Calculated properties

With GGA-PBEsol, we obtain for interstitial Ni diffusion in 4H-silicon carbide (path: the lowest for long-range travel within one plane, charge 0) (remark: not checked against measurements) a lowest eigenvalue of the saddle-point elastic dipole tensor relative to the orientation-averaged ground state (positive for lattice expansion) of -0.3 eV, a middle eigenvalue of ΔP = P_saddle − ⟨P_ground state⟩, with ⟨ ⟩ the average over orientations (positive for lattice expansion) of 7.4 eV and a highest principal value of the activation elastic dipole tensor (saddle point minus orientation-averaged ground state, positive for expansion) of 12.4 eV. With GGA-PBEsol, we obtain for Al-vacancy-assisted migration of Al-site Be in 2H-aluminum nitride (path: the lowest for long-range travel within one plane, charge -4) (remark: the pair may not be bound; a rival form or path lies close; not checked against measurements) a lowest eigenvalue of the saddle-point elastic dipole tensor relative to the orientation-averaged ground state (positive for lattice expansion) of -10.6 eV, a middle eigenvalue of ΔP = P_saddle − ⟨P_ground state⟩, with ⟨ ⟩ the average over orientations (positive for lattice expansion) of 4.3 eV and a highest principal value of the activation elastic dipole tensor (saddle point minus orientation-averaged ground state, positive for expansion) of 4.9 eV.